Simulation summary

Crystal & Symmetry & System & Theory & Volume [Å³ per atom] \\
\hline
half-Heusler HfCoBi & F-43m & - & r2SCAN & 19.4 \\
orthorhombic Ti4ZnCoN2 & Amm2 & (010) biaxial strain, ε = +1.2% & r2SCAN & 12.2 \\